When a single Sn adatom at an A step (with a square microfacet) of Ti(0001) is calculated with RPBE (remark: the same calculation in r2SCAN+rVV10 missed its lab check on barriers), the hopping barrier along the step's foot is 0.197 eV, the barrier for descending the step by a hop, from its upper edge is 1.030 eV and the barrier for descending the step by exchange, from its upper edge is 0.296 eV.